We ran ωB97M-V/SMD//B3LYP-D4 on the aqueous etching reaction in which HF acts with H$_{3}$PO$_{4}$ to split the Si–N bond of Si(NH$_{2}$)$_{3}$-N(SiH$_{3}$)$_{2}$ (a model cluster for Si3N4) (3 further explicit waters, etchant at 1 mol/L, its parts already together, associative path) (remark: this method missed its lab check) and found that its Gibbs free energy of TS3 (Si–O bond formation with H transfer) relative to the separated reactants at 25 °C is -55.8 kJ/mol and its free energy of adduct intermediate IM3 with respect to the isolated reactants at 25 °C is -155.3 kJ/mol.
We ran ωB97M-V/SMD//B3LYP-D4 on the wet chemical oxidation of the In-P bond in InP (cluster model In(OH)$_{2}$(H$_{2}$O)-PH$_{2}$) by aqueous H$_{2}$O$_{2}$ (1 further explicit water, etchant at 1 mol/L, multistep oxidation) (remark: this method missed its lab check; in ωB97M-V/SMD it lies below a neighboring minimum, so is no barrier from that side; includes the metal's uptake of water; the metal may hold too few waters) and found that its Gibbs free energy of TS3 (2 H transfers) relative to the separated reactants at 25 °C is -290.0 kJ/mol.
We ran LC-ωPBE-D3(BJ)/SMD//B3LYP-D4 on the aqueous cleavage of the Si-O bond of SiF3-OSi(OH)3 (a cluster model of SiO2) by acid hydrolysis with H3O⁺ (2 further explicit waters, etchant at 1 mol/L, associative path) (remark: this method missed its lab check; in ωB97M-V/SMD it lies below a neighboring minimum, so is no barrier from that side; probably too high, as the hydronium must stay beside the bond) and found that its free energy of the H-transfer transition state TS3 relative to the isolated reactants at 25 °C is 54.3 kJ/mol and its ΔG‡ of TS4 (H transfer) measured from the separated reactants at 25 °C is 59.6 kJ/mol.